Calculated properties

K2MgNiF6 (#123)
functional: optB86b-vdW+U
remark: doubtful: it includes the strain energy of another functional's geometry
mixing energy relative to KNiF3 and KMgF3 in the Pm-3m structure: -2.787 meV atom⁻¹